rhombohedral Cs4NiAs2 (cesium nickel arsenide) [#166] by r2SCAN+rVV10 => effective mass of electrons in the (001) plane 4.2 m₀, electron effective mass m_e* along the c direction 1.8 m₀
C17H13NO5 [P-1] by r2SCAN+rVV10 => conduction-band effective mass 30° off the ac-plane normal 10 m₀, electron mass 5° off the [011] direction 21 m₀